First-principles data

compound  space group  case  functional  remark  result
a-In-Ga-O (cation ratio In:Ga = 1:5)  -  Ga atom (bonded to 4 O at 1.84 to 1.89 Å), defect-free, melt-quenched sample 2  r2SCAN with semicore states  such values missed their lab check; a learned potential made the glass  C_Q(⁷¹Ga) -15.8 MHz
dissociative attachment of a free electron to FeH₂(CO) (gas phase, products FeH(CO)⁻ and H)  -  -  B2GP-PLYP-D3(BJ)//ωB97X-D3(BJ)  not checked against measurements; a ground state's spin is unsure  0 K thermochemical limit for the reaction 1.22 eV
amorphous In-Ga-Zn-O (In:Ga:Zn = 1:3:2)  -  O atom (bonded to 1 In and 2 Ga at 1.81 to 2.31 Å), defect-free, melt-quenched sample 4  r2SCAN with semicore states  such values missed their lab check; a learned potential made the glass; the sign means little, as η is near 1  ¹⁷O quadrupole coupling constant (C_Q) -5.07 MHz
GaN (wurtzite), Zn content 12.5% and Ti content 12.5% of cation sites  -  zero pressure, one Ga₃₆Zn₆Ti₆N₄₈ SQS, single-domain state  r2SCAN+rVV10  this method missed its lab check  piezoelectric charge constant d33 4.3 pm/V; piezoelectric charge constant d31 -2.0 pm/V; piezoelectric charge constant d15 -2.9 pm/V; effective piezoelectric coefficient d33,f of a clamped film along c 2.97 pm/V
rutile TiO2 with 2 Er for Ti and 1 O vacancy in 12 formula units  -  lowest arrangement found, stress-free, space group Pm, the ideal rutile cell's axes a ≤ b, single domain at 0 K and fixed strain  PBEsol  the same calculation in r2SCAN+rVV10 missed its lab check; the rutile cell can't hold a distortion that may lower it; functionals disagree on whether it's polar; the cell is polar, so this may be a frozen ferroelectric's response; its symmetry isn't settled; undoped rutile TiO2 comes out much too soft  effective dielectric constant along the b axis over a ±1 MV/cm field range 55.0; polarisation response to a 1 MV/cm field along b, in the less polarisable sense 4.72 μC cm⁻²; volumetric capacitive energy density at 1 MV cm⁻¹ along b, for the field sign giving the smaller induced polarization 2.16 J/cm³; ΔP_b from 0 to 1 MV/cm (E ∥ b, softer sense) 4.85 μC cm⁻²; stored energy density U under an electric field of 1 MV/cm in the more polarizable sense along b 2.22 J/cm³
gas-phase NH₃⁺ formation via e⁻ + Ir(CO)(NH₃) → Ir(CO) + NH₃⁺ + 2e⁻  -  -  B2GP-PLYP-D3(BJ)//ωB97X-D3(BJ)  not checked against measurements  0 K thermochemical limit for the reaction 11.88 eV
bare (0001) face of ruthenium  -  reaction CoCp(CO)2 → Co(C5H5)(CO)* + CO* (CoCp(CO)2 = dicarbonyl(cyclopentadienyl)cobalt) at a full inhibitor layer of acetylacetone (enol) (bound by Hacac → C5H7O2* + ½ H2; 2.5 per nm²), 1.57 nm² of surface per supercell  optB88-vdW//r2SCAN+rVV10  not checked against measurements; the inhibitors move aside, over an unknown barrier  E(adsorbed products) − E(separated reactants) -1.54 eV
wurtzite GaN  P63mc  F on N's site next to F on N's site, charge +2, atom: F with 3 Ga at 2.03 to 2.11 Å, 1 N at 2.51 Å and 1 F at 2.53 Å, part of the defect  PBEsol ΔSCF on r2SCAN geometries  such values missed their lab check, which had only other elements  F 1s XPS chemical shift vs. F on the N site (q = +2) -0.86 eV
AlN (aluminium nitride)  -  substitutional chlorine on the nitrogen site, charge state 0, optimized geometry with off-center Cl, 1E20 defects/cc, directional average  r2SCAN + T-matrix and Boltzmann transport  this method missed its lab check; the change in the bonds probably reaches beyond the atoms calculated  phonon thermal conductivity at 300 K with mean free paths limited to 20 nm by boundary scattering 24.6 W/(m K); phonon thermal conductivity at 300 K with mean free paths limited to 100 nm by boundary scattering 44.3 W/(m K); phonon thermal conductivity at 300 K with mean free paths limited to 1000 nm by boundary scattering 62.6 W/(m K)
AlSb (aluminium antimonide)  -  substitutional arsenic on the aluminum site, electrically neutral  HSE06  from a small supercell, whose images affect the defect strongly  arsenic–antimony distance for the 4 closest antimony neighbors 2.77 Å; As–Sb stretching force constant for the 4 nearest Sb neighbors 3.8 eV/Å²
decomposition CH₃CH(C)CH₃* → CH₃C(C)CH₃* + H* over Al-terminated γ-TiAl(110)  -  -  optB88-vdW//rev-vdW-DF2  the same calculation in rev-vdW-DF2 missed its lab check  activation energy (E_a) relative to the adsorbed reactant state 0.84 eV
polar Pca2₁ ZrO₂ containing Sr on 6.25% of cation sites together with compensating O-site vacancies on 3.12% of O sites  -  (111) film, 0% biaxial strain, one Zr₃₀Sr₂O₆₂ SQS  r2SCAN+rVV10  not checked against measurements  lattice constant a 5.292 Å; unit-cell parameter b 5.066 Å; unit-cell edge c 5.135 Å
the transition state for diffusion of H into the Si-terminated CoSi2(111) surface  -  the most weakly bound atom of an adsorbed layer of 10.1 H atoms/nm² (5 per cell), with the others left on the surface, between its most stable site on the surface and that up to 2.58 Å deep  rev-vdW-DF2  the saddle leads to a state with another adatom moved  magnitude of the largest host-atom displacement from all H in the simulation cell 0.29 Å; total host strain energy E_strain from all H atoms in the cell 0.88 eV
amorphous In-Ga-Zn-O (In:Ga:Zn = 4:2:3)  -  O atom (neighbours Ga at 1.87 Å (which has 3 O), Zn at 1.97 Å (4 O), Zn at 2.01 Å (4 O), In at 2.44 Å (6 O); 2.86 Å from the defect) at an O vacancy (charge +1; the missing O was bonded to 1 In, 1 Ga and 1 Zn; nearest metals Ga at 1.7 Å, In at 2.3 Å, Zn at 2.4 Å, In at 2.9 Å and Zn at 3.2 Å)  r2SCAN  not checked against measurements; a learned potential made the glass; it may ionize in a larger cell; this form is never the stable one in HSE06  ¹⁷O isotropic hyperfine coupling constant -41.5 MHz; principal value of A(¹⁷O) with the smallest magnitude -31.4 MHz; oxygen-17 principal hyperfine parameter A of intermediate magnitude -31.7 MHz; ¹⁷O hyperfine principal value (largest in magnitude) -61.4 MHz
a-InGaZnO₄ at a low density of 4.75 g/cm³  -  Zn atom (bonded to 4 O at 1.97 to 2.02 Å), defect-free, melt-quenched sample 5  r2SCAN  such values missed their lab check; a learned potential made the glass  ⁶⁷Zn NMR quadrupolar coupling parameter C_Q 29.4 MHz; electric-field-gradient (EFG) asymmetry η 0.05
O vacancy with added N near the interface of SiO2 on Si0.5Ge0.5(001) strained to Si  -  0.3 angstroms inside the Si₀.₅Ge₀.₅ from interface 1  HSE06  one site in one model; this method missed its lab check  isotropic hyperfine coupling constant A_iso of the 14N nucleus with the most spin density, charge state 0 8.7 MHz
silanol-terminated SiO₂(101) in the α-cristobalite structure, α_OH = 4.9 OH/nm² (single silanols only)  -  reaction O-H* + SiHCl3 → O-SiHCl2* + HCl (first ligand exchange), slab model with a 1.63 nm² lateral cell  transition-state theory on ωB97M-V//r2SCAN+rVV10  r2SCAN+rVV10 missed its lab check on barriers  log k (base 10, s⁻¹) referenced to the adsorbed state, T = 300 °C 4.6; log k (base 10, s⁻¹) referenced to the adsorbed state, T = 400 °C 5.6
reaction Pt(MeCp)(CH3)3(g) + H2(g) → Pt(s) + cyclo[C(CH2)CHCHCHCH](g) + 3 CH4(g)  -  -  ωB97M-V with measured sublimation enthalpies  this method missed its lab check  change in enthalpy on reaction, ΔH, at 298 K -2.40 eV
bare NiAl(110) slab  -  reaction [C6H6N]* + HfCl4 → Cl* + [C6H6N]HfCl3 at a full inhibitor layer of aniline (bound by aniline → C6H6N* + ½ H2; 4.3 per nm²), less one molecule per cell,, A = 0.92 nm², P = 10 Pa  transition-state theory on optB88-vdW//r2SCAN+rVV10  not checked against measurements; with estimated vibrations  Arrhenius activation energy of the gaseous product's desorption step, 250 °C 1.22 eV; lg(k_des/s⁻¹) for gaseous product desorption, T = 250 °C 6.0
Hf₀.₅Zr₀.₅O₂:Ti (6.25 cat%) in the monoclinic P21/c phase  -  coherent with the (001) plane of the polar phase at +3% biaxial strain, in its own most stable orientation, one SQS supercell (Hf₁₅Zr₁₅Ti₂O₆₄)  r2SCAN+rVV10  not checked against measurements  relative energy with respect to the ferroelectric Pca2_1 film -97.0 meV per formula unit
Si(100)-2×1 saturated with one OH and one H per dimer (OH groups aligned on one side of the row)  -  gain peak (mostly the O-H stretch of hydrogen-bonded OH bonded to Si) in the infrared difference spectrum (after less before, reacting groups only, field normal to the surface, 20 cm-1 line width) of the step O-H* + Hf(NEtMe)4 → O-Hf(NEtMe)3* + HNEtMe, computational cell 1.2 nm² in area  r2SCAN+rVV10  the product may have lower forms  ν̃_harm 3068 cm^-1
tetragonal P42/nmc HfO₂ with Ti substituting 6.25% of the cations  -  σ = 0, single SQS configuration, Hf₃₀Ti₂O₆₄  PBEsol  the same calculation in r2SCAN+rVV10 missed its lab check; the tetragonal cell is distorted, and is tetragonal only on average; the cell is held, and may deform if free  average low-frequency dielectric constant at constant strain 50.3; smallest eigenvalue of the static ε_r tensor at zero strain change 20.6; middle principal static relative permittivity at fixed strain 59.2; largest principal low-frequency dielectric constant, clamped (fixed strain) 71.1
SiF(a) → F(a) + Si(a) on the NbSi₂(10-12) surface terminated by Si  -  -  optB88-vdW//rev-vdW-DF2  the same calculation in rev-vdW-DF2 missed its lab check; the surface itself rearranges  activation energy (E_a) relative to the adsorbed reactant state 1.23 eV
gaseous (SiMe2O)3  -  name: hexamethylcyclotrisiloxane  r2SCAN-D4//ωB97X-D3(BJ)  -  adiabatic IP 8.83 eV
intermediate of the gas-phase ligand exchange Ru(Me-amd)2(CO)2 + Al(CH3)3 → Ru(Me-amd)(CH3)(CO)2 + Al(Me-amd)(CH3)2  -  singlet, with both the old and the new bonds; Me-amd: N,N'-dimethylacetamidinate  ωB97M-V//ωB97X-D3(BJ)  not checked against measurements  H(298 K) − ΣH(free reactants, 298 K) -90.3 kJ/mol
fluorine-covered rutile SnO₂(110) carrying 4.7 terminally bound and 4.7 bridge-bonded F per nm², onto which 6.2 HF per nm² have been adsorbed  -  periodic surface cell, 1.29 nm² in area  r2SCAN+rVV10  a rebuilt layer, which a real surface needn't reach; from a provisional projection; sensitive to the slab's thickness  mean ICOHP of the intact back bonds to F, O before the modification (lifted surface Sn bonded to 3 F of the added atoms) -4.30 eV; mean ICOHP of the intact back bonds to F, O after the modification (lifted surface Sn bonded to 3 F of the added atoms) -4.14 eV
reaction MoH(cyclo[CCHCHCHCH])(CO)3* → MoH(CO)3* + cyclo[CCHCHCHCH]* on Mo(110)  -  -  harmonic transition-state theory on rev-vdW-DF2  this method missed its lab check on barriers; the barrier may be far too high, as the path may not begin at the reactant's lowest pose  log10 of the forward rate constant in s⁻¹ at 200 °C 5.4; log10 of the forward rate constant in s⁻¹ at 300 °C 6.7; log10 of the forward rate constant in s⁻¹ at 400 °C 7.7; 300 °C reverse rate constant per site at unit coverages, log10(k/s⁻¹) 3.2
bare a-Al₂O₃  -  etch step HCl(g) → Cl (on 1 Al) + H (on 1 O) (HCl splitting its H-Cl bond, starting over Al and O), simulation box with 1.11 nm² in-plane area  r2SCAN+rVV10  not checked against measurements; no saddle was found; one patch of a glass that a learned potential made; the barrier from the intact adsorbed state is unknown  activation energy relative to the start of the reaction path 0.00 eV
4H-SiC  P63mc  vacancy of Si next to interstitial F, 4H polytype, charge -1, spin 1, on the hexagonal site of Si, about Cs symmetry, nucleus: F with 1 C at 1.43 Å, part of the defect, 2.41 Å from the atom with the most spin  r2SCAN on HSE06 geometries  in a test radical the isotropic part was over 25% off the all-electron value  isotropic part of the fluorine-19 hyperfine coupling -31.0 MHz; ¹⁹F dipolar hyperfine coupling T (A∥ = A_iso + 2T) -32.1 MHz
a-In-Zn-O (cation ratio In:Zn = 1:3)  -  O atom (bonded to 1 In and 3 Zn; to 1 In and 4 Zn without the defect; 2.96 Å from the defect) at interstitial H (charge -1; as a hydroxyl; nearest metals Zn at 2.2 Å, Zn at 2.3 Å, In at 2.5 Å, In at 2.6 Å and In at 2.6 Å)  LAK on r2SCAN geometries  such values missed their lab check; a learned potential made the glass; it may ionize in a larger cell; metals trap two of the electrons, and in HSE06 such forms are almost never as stable as charge +1; includes a lasting rearrangement of the glass  ¹⁷O quadrupole coupling constant (C_Q) 2.02 MHz
an isolated pair of neutral B and Pt atoms  -  lowest electronic state found, relative to the separate atoms  scalar-relativistic LDA  not checked against measurements  two-body interaction energy at 0.2 Å separation 6186.6 eV; two-body interaction energy at 0.25 Å separation 3795.0 eV; two-body interaction energy at 0.3 Å separation 2487.1 eV; two-body interaction energy at 0.35 Å separation 1685.5 eV; two-body interaction energy at 0.4 Å separation 1171.0 eV; two-body interaction energy at 0.45 Å separation 834.7 eV
an isolated pair of neutral Li and Ba atoms  -  lowest electronic state found, relative to the separate atoms  scalar-relativistic ωB97M-V  not checked against measurements  two-body interaction energy at 0.35 Å separation 969.0 eV; two-body interaction energy at 0.4 Å separation 705.5 eV; two-body interaction energy at 0.45 Å separation 529.2 eV; two-body interaction energy at 0.5 Å separation 405.0 eV; two-body interaction energy at 0.6 Å separation 244.5 eV; two-body interaction energy at 0.7 Å separation 152.5 eV